Simulation summary

When a single Sn adatom on Hf(0001) is calculated with transition-state theory on RPBE with PBEsol's prefactor (remark: the same calculation in r2SCAN+rVV10 missed its lab check on barriers; the slab's magnetism may be an artefact; only a scale, as the barrier is under 3 kT), the per-path rate constant for hopping in the lowest-barrier direction at 400 °C is 1.1e+11 s⁻¹.